With HISS, we obtain for HfFeZn<sub>4</sub> (F-43m) (remark: doubtful: the gap is so narrow that the bands may be crossed or inverted) a calculated smallest direct gap of 0.016 eV. With AM05, we obtain for ordered ZnS<sub>0.125</sub>Se<sub>0.25</sub>Te<sub>0.625</sub> (Pmm2) a calculated smallest direct gap of 0.918 eV. With DD-r²SCANH, we obtain for Ga4Al4TeSe7 (P3m1) a calculated smallest direct gap of 2.214 eV. Calculations on ordered Ba<sub>0.5</sub>Sr<sub>0.5</sub>AuO<sub>4</sub> (P1) with evGW0@PBEsol yield a calculated smallest direct gap of 2.296 eV.